Simulation summary

Ca + V system (two neutral atoms in free space), most stable electronic state found, E = 0 for the dissociated atoms by scalar-relativistic PBE0 (remark: not checked against measurements) -> interaction energy (0.5 Å apart) 917.3 eV, interaction energy (0.6 Å apart) 536.8 eV, interaction energy (0.7 Å apart) 306.5 eV, interaction energy (0.8 Å apart) 179.7 eV, interaction energy (0.9 Å apart) 113.7 eV, interaction energy (1 Å apart) 74.32 eV
an isolated pair of neutral Se and Pd atoms, lowest electronic state found, relative to the separate atoms by scalar-relativistic MP2 (remark: not checked against measurements) -> interaction energy (1.6 Å apart) 6.469 eV, interaction energy (1.8 Å apart) -0.031 eV, interaction energy (2 Å apart) -2.240 eV
Na + Mg system (two neutral atoms in free space), most stable electronic state found, E = 0 for the dissociated atoms by scalar-relativistic LDA (remark: not checked against measurements) -> interaction energy (1.4 Å apart) 8.248 eV, interaction energy (1.5 Å apart) 6.341 eV, interaction energy (1.6 Å apart) 4.947 eV, interaction energy (1.8 Å apart) 3.033 eV, interaction energy (2 Å apart) 1.774 eV, interaction energy (2.2 Å apart) 0.926 eV
an isolated pair of neutral Co and Rb atoms, lowest electronic state found, relative to the separate atoms by scalar-relativistic r2SCAN (remark: not checked against measurements; r2SCAN's free Co atom has a configuration that isn't the lowest in CCSD(T)) -> interaction energy (0.9 Å apart) 173.9 eV, interaction energy (1 Å apart) 104.5 eV, interaction energy (1.1 Å apart) 64.47 eV, interaction energy (1.2 Å apart) 40.29 eV, interaction energy (1.3 Å apart) 25.22 eV, interaction energy (1.4 Å apart) 15.74 eV